Simulation summary

At the GGA-PBE level, In2GaAlS6 (P-6m2) shows a theoretical lowest direct bandgap of 0.443 eV.
According to GGA-PBE, NbVCN (P3m1, trigonal) (+3% biaxial strain in (11-20), no Poisson relaxation) has a DOS within ~0.2 eV of E<sub>F</sub> of 0.554 states/eV per atom, a mean carrier speed at the Fermi energy of 3.208 10⁵ m/s, a ΔE vs. the undeformed cell of 37.26 meV atom⁻¹ and an average in-plane stress (tensile positive) of 18.91 GPa.
At the r²SCAN level, Hg<sub>2</sub>Cd<sub>3</sub>S<sub>3</sub>Se<sub>2</sub> (R3m, rhombohedral) (-1.5% biaxial strain in (0001), no Poisson relaxation) shows a theoretical E<sub>gap</sub> of 0.23 eV.
At the GGA-PBEsol level, MnAgGe (I4/mmm) shows a volume per atom of 15.7 Å³/atom.
At the PBE+U level, cubic strontium tin oxide (Pm-3m, cubic) (remark: doubtful) shows a harmonic mean of the directional hole effective masses of 1.008 mₑ.
At the MACE-MPA-0 (machine-learned potential) level, Mg<sub>4</sub>GeSiO<sub>8</sub> (P3m1, trigonal) shows a volume per atom of 11.1 Å³/atom.
According to GLLB-SC, a nanosheet of Sn<sub>3</sub>Se<sub>4</sub>S<sub>2</sub> (uniaxial strain ε<sub>yy</sub> = +1%, y in-plane and ⊥ shortest lattice vector) has a theoretical lowest direct bandgap of 2.146 eV.
According to PET-OMat-S+D3(BJ) (machine-learned potential), Mo4S4SeTe3 (Pm) has an enthalpy of formation of -0.69 eV/atom.
According to revPBE, SbVP<sub>2</sub>Br<sub>2</sub> (P-6m2, hexagonal) (remark: doubtful: it includes the strain energy of another functional's geometry) has an enthalpy of formation of -0.14 eV/atom.
At the GGA-PBEsol level, CuCo<sub>2</sub>Li<sub>3</sub>O<sub>6</sub> (C2/m, monoclinic) shows a maximum spin magnetic moment on a single atom of 0.709 μB.
According to PBE+D3(BJ), hafnium(IV) sulfide (P-3m1, trigonal) (cell parameters taken from HfSe<sub>2</sub>) has an isotropic shear modulus μ (Hill approximation) of 18.11 GPa, an E<sub>VRH</sub> of 40.68 GPa, a C<sub>11</sub> of 114.7 GPa, a C<sub>12</sub> of 13.83 GPa and a C<sub>13</sub> of -2.32 GPa.
According to r²SCAN, Hg<sub>2</sub>Sr (P6/mmm, hexagonal) has a DOS within ~0.2 eV of E<sub>F</sub> of 0.586 states/eV per atom, an isotropic shear modulus μ (Hill approximation) of 15.55 GPa, an E<sub>VRH</sub> of 40.87 GPa, a C<sub>11</sub> of 80.09 GPa, a C<sub>12</sub> of 44.35 GPa and a C<sub>13</sub> of 21.58 GPa.
At the BLYP level, ZrSc<sub>2</sub>CaO<sub>6</sub> (R32, rhombohedral) shows a harmonic mean of the directional hole effective masses of 0.819 mₑ.
According to WC, L12 PtFe<sub>3</sub> (Pm-3m, cubic) ((001) in-plane biaxial strain of +2.4%) has a total magnetic moment per atom of 2.13 μ_B/atom. Measurements on unstrained PtFe3 (Cu3Au (L1_2) type, ordered, Pm-3m) find a saturation moment per atom of 2.2 μB (extrapolated to 0 K, magnetization).
According to revPBE, hexagonal boron nitride (under uniaxial strain of -2.4% in the [11-20] direction, other dimensions fixed) has an electron effective mass m* of 0.52 mₑ.
According to PBE0, orthorhombic germanium(II) sulfide (Pnma, orthorhombic) has a theoretical E<sub>gap</sub> of 2.70 eV. In experiments on it, the band gap is 1.65 eV.
According to HSE06, BaPbZr2O6 (P4/mmm) has a theoretical lowest direct bandgap of 4.747 eV.
At the MACE-MPA-0 (machine-learned potential) level, Ga2AlAs3 (I-4m2) shows a volume per atom of 23.6 Å³/atom.
According to PET-OMAD-S+D3(BJ) (machine-learned potential), KCsTe (F-43m, cubic) has an isotropic shear modulus μ (Hill approximation) of 4.37 GPa, an E<sub>VRH</sub> of 11.85 GPa, a C<sub>11</sub> of 21.01 GPa, a C<sub>12</sub> of 10.10 GPa and a C<sub>44</sub> of 3.76 GPa.
According to MACE-MPA-0 (machine-learned potential), GeSnSTe (R3m) has a bulk modulus B<sub>0</sub> of 35 GPa.
At the r2SCAN+rVV10 level, SnTiS<sub>3</sub>Se (P3m1, trigonal) shows a bulk modulus B<sub>0</sub> of 37 GPa.
At the rev-vdW-DF2 level, In<sub>2</sub>MoRbF<sub>6</sub> (Fm-3m, cubic) shows a maximum spin magnetic moment on a single atom of 2.560 μB.
According to PBE+D3, Bi<sub>2</sub>Te (P-3m1, trigonal) (+1.5% biaxial strain in (0001), no Poisson relaxation) has a theoretical E<sub>gap</sub> of 0.00 eV.
According to SevenNet-l3i5 (machine-learned potential), HfAl<sub>2</sub>SrO<sub>6</sub> (R32, rhombohedral) has an enthalpy of formation of -3.00 eV/atom.